Simulation summary

Boltzmann equation in r2SCAN gives KNaLaAg(BO3)2 (space group P21/c, #14) (temperature: 300) a mean width of the phonons, as a share of their frequency, in r2SCAN at 300 K of 9.8 %.